Q: What does SCAN+rVV10 give for NaGaGeO4 (space group I-4)?
A: The harmonic mean of the directional hole effective masses is 2.564 m_e.

Task: estimate the DFT-PBEsol result for KCuS (space group Cmcm).
Answer: harmonic mean of the directional hole effective masses 0.234 m_e, shear modulus (VRH average) 29.45 GPa, polycrystalline Young's modulus (Hill) 73.31 GPa, ν_VRH 0.245 and polycrystalline longitudinal sound velocity 4.952 km/s

Q: What does PBEsol+D3(BJ) give for AgCaSbO4 (space group I-4)?
A: The harmonic mean of the directional hole effective masses is 5.370 m_e.

Q: What does DFT-r2SCAN give for SrCaSe6 (space group P-4)?
A: The harmonic mean of the directional hole effective masses is 1.117 m_e.